Simulation summary

RP Sr$_2$SnO$_4$, cell and ions fully relaxed at 0 GPa, P42/ncm, Ruddlesden-Popper prototype axes ordered a ≤ b by r2SCAN+rVV10 -> cell length a 4.067 Å, b 4.067 Å, c lattice parameter 12.485 Å, V per formula unit 103.26 Å3
layered hexagonal (held flat) AlN with Sc on 41.7% of the cation sites, with the dopants filling adjacent basal planes in turn, stress-free, Al28Sc20N48 cell by r2SCAN -> a-axis lattice parameter 3.511 Å, c-axis lattice constant 4.241 Å
perovskite SrTiO$_3$ with 5 Ti replaced by Sn in a supercell of 8 formula units, single stress-free SQS cell, P1, axes a$_{pc}$ ≤ b$_{pc}$ ≤ c$_{pc}$ by PBEsol (remark: not checked against measurements) -> cell length a 3.981 Å, b 3.990 Å, c lattice parameter 3.994 Å, V per formula unit 63.43 Å3, average inter-octahedral bond angle at the shared anions 161.1 °, largest deviation of α, β or γ from 90° 0.1 °
Y$_5$Si$_3$H in P6$_3$/mcm by r2SCAN (remark: a lower, magnetic state may exist) -> a-axis length 8.468 Å, c lattice constant 6.269 Å